Al4PN3 (space group P-43m); B3LYP (remark: doubtful: the step to a band edge, which was taken from another method's bands, may not hold here); calculated bandgap energy 1.21 eV
Sr₂TiRuO₆ (space group P4/mmm, no. 123), 2 GPa; PBE (remark: doubtful); net spin moment 0.02 μ_B/atom
Co₄CdB₄Pb (space group Cmmm, no. 65); PET-OMat-S (machine-learned potential); mean atomic volume 11.2 A^3/atom
Al₃PAs₂ (space group P6₃mc, no. 186), keeping the Ga₃PAs₂ lattice; revPBE; calculated Eg^dir 1.979 eV